Calculations on monoclinic V₃(O₂)F₁₃ (space group P2₁/m) with r2SCAN+U+rVV10 yield a bulk modulus of 16 GPa.